Simulation summary

formula	case	method	remark	E(+1/0) − E_V, with E_V of Si [eV]	depth of the (+1/0) transition level below the Si conduction band edge [eV]	E(+1/0) − E_V, with E_V of amorphous SiO₂ [eV]	energy from the +1/0 transition level up to the amorphous SiO₂ CBM [eV]
Si dangling bond back-bonded to three O atoms near the SiO₂/Si(001) interface	3.1 Å into the a-SiO₂ from interface 1	hybrid DFT (HSE06)	one site in one model; this method missed its lab check	0.26	0.87	3.91	3.56